Calculated properties

SevenNet-l3i5 (machine-learned potential) run on Cu4Zn5 (I4/mmm, #139) (remark: doubtful: it relaxed to a cell whose proportions differ from the given one's by over 8%) finished: ΔHf = -0.1 eV atom⁻¹